Simulation summary

Sr₂PaN₃ (C2/m), (1 0 1̄) slab
functional: r2SCAN+rVV10
ionization potential: 2.86 eV

K₂CdZnP₂ (Pmmn), (1 2 0) slab
functional: DFT-r2SCAN
surface energy: 0.47 J/m²